Crystal	Functional	Result
thiospinel CuZr2S4	r2SCAN+rVV10	elastic shear modulus 33 GPa; tensile modulus 90 GPa
(321) β-Ti3Au surface	r2SCAN meta-GGA	surface energy γ 2.2 J/m^2